At the PET-MAD, on a structure that it relaxed and DFT didn't level, the (112̄1) facet of hexagonal DyNiAl [P6̄2m, no. 189] shows a N adsorption energy from a machine-learned potential (structure relaxed with the same potential) of -1.56 eV. According to learned potential, on a structure that it relaxed and DFT didn't, the (010) facet of orthorhombic YNiIn₂ [Cmcm, no. 63] has a N adsorption energy from a machine-learned potential (structure relaxed with the same potential) of -0.74 eV. According to learned potential, on a structure that it relaxed and DFT didn't, the (001) facet of tetragonal DyCo₂B₂ [I4/mmm, no. 139] has a N adsorption energy from a machine-learned potential (structure relaxed with the same potential) of -1.49 eV. According to learned potential, on a structure that it relaxed and DFT didn't, the (202̄1) facet of hexagonal LaRh₆Si₄ [P6̄m2, no. 187] has a N adsorption energy from a machine-learned potential (structure relaxed with the same potential) of -0.14 eV, an O adsorption energy from a machine-learned potential (structure relaxed with the same potential) of -0.92 eV and a ΔE_ads(N*) − ΔE_ads(O*) (MLFF energies, MLFF-optimised structures) of 0.78 eV. At the learned potential, on a structure that it relaxed and DFT didn't level, the (001) facet of orthorhombic WIr₂ [Pnma, no. 62] shows a N adsorption energy from a machine-learned potential (structure relaxed with the same potential) of -0.43 eV, an O adsorption energy from a machine-learned potential (structure relaxed with the same potential) of -1.10 eV and a ΔE_ads(N*) − ΔE_ads(O*) (MLFF energies, MLFF-optimised structures) of 0.67 eV. According to PET-MAD, on a structure that it relaxed and DFT didn't, the (001) facet of tetragonal ScIr₂Si₂ [I4/mmm, no. 139] has a N adsorption energy from a machine-learned potential (structure relaxed with the same potential) of -0.61 eV. At the learned potential, on a structure that it relaxed and DFT didn't level, the (112̄1) facet of hexagonal LaRu₃B₂ [P6/mmm, no. 191] shows a N adsorption energy from a machine-learned potential (structure relaxed with the same potential) of -1.16 eV, an O adsorption energy from a machine-learned potential (structure relaxed with the same potential) of -1.37 eV and a ΔE_ads(N*) − ΔE_ads(O*) (MLFF energies, MLFF-optimised structures) of 0.21 eV. At the PET-MAD, on a structure that it relaxed and DFT didn't level, the (001) facet of tetragonal MgRh₂Ir₂Be₂ [I4/mmm, no. 139] shows a N adsorption energy from a machine-learned potential (structure relaxed with the same potential) of -1.33 eV, an O adsorption energy from a machine-learned potential (structure relaxed with the same potential) of -2.25 eV and a ΔE_ads(N*) − ΔE_ads(O*) (MLFF energies, MLFF-optimised structures) of 0.92 eV. According to learned potential, on a structure that it relaxed and DFT didn't, the (001) facet of tetragonal LiCaHfPd [P4/nmm, no. 129] has a N adsorption energy from a machine-learned potential (structure relaxed with the same potential) of -1.72 eV. At the learned potential, on a structure that it relaxed and DFT didn't level, the (10-10) surface of YRu2 [P63/mmc] shows a N adsorption energy from a machine-learned potential (structure relaxed with the same potential) of -1.57 eV, an O adsorption energy from a machine-learned potential (structure relaxed with the same potential) of -2.30 eV and a ΔE_ads(N*) − ΔE_ads(O*) (MLFF energies, MLFF-optimised structures) of 0.72 eV. At the learned potential, on a structure that it relaxed and DFT didn't level, the (101̄0) facet of ReB2-type WB₂ [P6₃/mmc, no. 194] shows a N adsorption energy from a machine-learned potential (structure relaxed with the same potential) of -1.35 eV, an O adsorption energy from a machine-learned potential (structure relaxed with the same potential) of -1.62 eV and a ΔE_ads(N*) − ΔE_ads(O*) (MLFF energies, MLFF-optimised structures) of 0.27 eV. At the PET-MAD, on a structure that it relaxed and DFT didn't level, the (10-11) surface of LaRh3B2 [P6/mmm] shows a N adsorption energy from a machine-learned potential (structure relaxed with the same potential) of -1.69 eV.